Simulation summary

## a-HfO2 with OH coverage of 6.7 nm⁻², Cl atom (bonded to Si; one of 2 alike) of intact adsorbed SiCl2, 0.84 nm⁻² coverage
r2SCAN+rVV10 results
remark: one small patch, and a learned potential made the glass; a bond of the surface opens
d_Cl-Si: 2.12 Å
height along the surface normal, measured from the adsorbate-free slab's topmost heavy atom: 1.6 Å

## pristine GaAs (110) facet, surface Ga atom (bonded to 3 As, and to C of the adsorbate; 0.3 Å below the adsorbate-free surface's top heavy atom) beside intact adsorbed hexafluorobutadiene, 0.74 nm⁻² coverage
HSE06 ΔSCF on r2SCAN+rVV10 geometries results
remark: its lab check passed, but had no case like this
gallium 2p3/2 core-electron binding energy shift (ΔCEBE) from the same level in the substrate: -0.12 eV

## monoclinic ZrO2 (P2_1/c), Ti_Zr-V_O associate, charge +1, spin 1/2, on the O site with 3 Zr at a mean 2.09 Å, about C1 symmetry, nucleus: O with 1 Ti at 2.09 Å and 3 Zr at 2.16 to 2.30 Å, 2.09 Å from the atom with the most spin
r2SCAN on HSE06 geometries results
remark: in a test radical the isotropic part was over 25% off the all-electron value
isotropic ¹⁷O HFCC: 1.76 MHz
axial component of the ¹⁷O hyperfine tensor, (A∥ − A_iso)/2: -1.42 MHz

## GeH3-SiH3 + NH4⁺/F⁻ (aqueous Ge–Si cleavage, SiGe cluster model), 3 more waters included explicitly, 1 mol dm⁻³ etchant with its components already associated, proceeds directly with no adduct
LC-ωPBE-D3(BJ)/SMD//B3LYP-D4 results
remark: this method missed its lab check; in ωB97M-V/SMD it lies below a neighboring minimum, so is no barrier from that side
relative Gibbs energy of the third transition state (hydrogen transfer, 25 °C, separated reactants = 0): 169.0 kJ mol⁻¹

## ZrN (Fm-3m), cadmium hopping between interstitial positions
optB86b-vdW on r2SCAN geometries results
remark: not checked against measurements
migration barrier in all three dimensions: 2.13 eV
highest saddle-point energy along the Cd diffusion path relative to bulk Cd: 13.55 eV
ΔE (true interstitial − most stable form, on a host atom's site): 1.36 eV
migration barrier for purely interstitial diffusion, without occupying a host lattice site: 0.77 eV

## amorphous 2:3:1 indium-gallium-zinc oxide, O atom (bonded to 1 In, 1 Ga and 1 Zn; 4.00 Å from the defect) at interstitial H (charge +1; as a hydroxyl; nearest metals Ga at 2.4 Å, Ga at 2.6 Å, In at 2.7 Å, Ga at 2.8 Å and Ga at 3.0 Å)
r²SCAN results
remark: such values missed their lab check; a learned potential made the glass
NQCC C_Q for ¹⁷O: 4.38 MHz
asymmetry ηQ of the quadrupole coupling tensor: 0.11

## Si, B_Si-Se_Si associate, charge 0, spin 1/2, about Cs symmetry, nucleus: Si with 4 Si at 2.36 to 2.37 Å, 5.87 Å from the atom with the most spin, mean of 2 alike
HSE results
remark: probably depends on the cell's size; the isotropic part lacks core polarization
²⁹Si HFC Axx (principal value of smallest magnitude): -15.2 MHz
middle principal silicon-29 HFC value by magnitude: -15.2 MHz
largest-magnitude principal value of the ²⁹Si hyperfine tensor: -16.4 MHz

## AlN, Ga_Al-V_Al associate, total spin moment of 2 μB in the +1 charge state and 3 μB in the 0 charge state
HISS results
remark: may be a broken-symmetry spin state; this method missed its lab check
donor level (0/+) above Ev: 1.68 eV
donor level (0/+) below Ec: 4.94 eV

## cubic BN, point defect Ta_i
HSE results
remark: a lower state may be missing; spin-orbit coupling matters here, and is left out; less sure for a partly filled d or f shell; an unsure finite-size correction; the host's gap may be too narrow; the guest may have taken a host atom's site; this method missed its lab check
transition level (3+/5+) above Ev: 0.44 eV
transition level (3+/5+) below Ec: 5.35 eV

## clean (111) surface of iridium, band of the symmetric C-H stretch of CH2 bonded to C and Zn (one mode per cell) at the reacting site before the step ZnEt* → Zn* + Et* (earlier: ZnEt2 dissociates at its bond to Et), computational cell 1.0 nm² in area
r2SCAN+rVV10 results
remark: not checked against measurements; noisy force constants
IIR per cell (E ⊥ surface): 1.8 km/mol

## Zr-doped GaAs (F-43m, 6.9×10²⁰ cm⁻³, 3.12% of Ga sites substituted), periodically repeated neutral dopants, lattice constants fixed at the undoped r2SCAN values, no SOC
TASK on r2SCAN geometries results
remark: not checked against measurements
energy of the L-point electron valley measured from the conduction-band edge, without doping: 0.337 eV
change with doping in the height of the L valley above the conduction band edge: -0.003 eV

## V_Ga close to the coherent Al0.25Ga0.75N/GaN(0001) heterointerface, Al0.25Ga0.75N strained to GaN, 4.2 Å into Al0.25Ga0.75N off interface 1, where GaN presents its Ga face (0001) to Al0.25Ga0.75N, 4×N coordination
HISS results
remark: one site in one model; the defect moves or rebonds away from this site; not converged with the cell's size; the same calculation in HSE06 missed its lab check
+4/+3 CTL relative to the GaN VBM: 0.52 eV
+3/0 CTL relative to the GaN VBM: 1.07 eV

## adsorbate-free NiAl(110), ordered monolayer of the thiol C8H18S (R-SH → RS* + ½ H2, R = octyl), 1-molecule cell, 4.33 molecules/nm²
BEEF-vdW on rev-vdW-DF2 geometries results
remark: this kind of calculation missed its lab check; such changes were mostly too negative
work function shift ΔΦ on coating: -1.21 eV

## single Al atom adsorbed on monolayer 1T-HfSe2
HSE06+D3(BJ)//r2SCAN+rVV10 results
remark: the same calculation in r2SCAN+rVV10 missed its lab check on metal adatoms; the program warned about an electronic state; may depend on the cell and k-mesh
adsorption energy referenced to the isolated gas-phase atom (negative if bound): -2.378 eV

## amorphous indium-zinc oxide (1:5 In:Zn), O atom (bonded to 2 In and 2 Zn; 3.71 Å from the defect) at an O vacancy (charge 0; the missing O was bonded to 2 In and 2 Zn; nearest metals Zn at 1.7 Å, In at 1.9 Å, In at 2.3 Å, Zn at 2.3 Å and Zn at 2.9 Å)
LAK on r2SCAN geometries results
remark: such values missed their lab check; a learned potential made the glass; it may ionize in a larger cell
NQCC C_Q for ¹⁷O: -2.51 MHz

## vertical heterostructure of one SnSe2 monolayer on one polar α-In2Se3-type Al2Se3 monolayer, (1×1) on (1×1), polar sheet strained to be commensurate, its out-of-plane polarisation away from the SnSe2 stacked on its six-fold coordinated side
rev-vdW-DF2 with spin-orbit coupling results
remark: not checked against measurements
EV − E_vac for SnSe2 (E_vac taken beneath the polar layer): -4.339 eV
CBM offset ΔE_CBM of SnSe2 referenced to the polar layer: -0.163 eV
ECB of SnSe2 on the vacuum scale (zero in the vacuum beneath the polar layer): -3.662 eV